Calculated properties

Compound; Case; Functional; Remark; Switching barrier Eb [meV per formula unit]
(Mg, Zr)-codoped w-AlN with Mg on 16.7% and Zr on 16.7% of cation sites; (0001) film, εxx = εyy = -3%, single SQS cell (Al32Mg8Zr8N48), lowest unconstrained switching pathway found, 48 f.u. switched; PBEsol; not checked against measurements; 65.2
(B, La)-codoped w-AlN with B on 12.5% and La on 12.5% of cation sites; cell relaxed to zero stress, single Al36B6La6N48 SQS, all units switched together via the layered hexagonal phase; HSE06 on r2SCAN+rVV10 geometries; not checked against measurements; 282.5